First-principles data

compound, case, functional, "top filled electronic level, measured from the vacuum level on the side where the atom sits [eV]", LUMO energy relative to the vacuum level on the atom's side [eV]
Li single atom + V_Se(top) in free-standing GaSe monolayer, "adsorbed from above, 63-atom sheet supercell", HSE06+rVV10 on r2SCAN+rVV10 geometries, -4.73, -3.91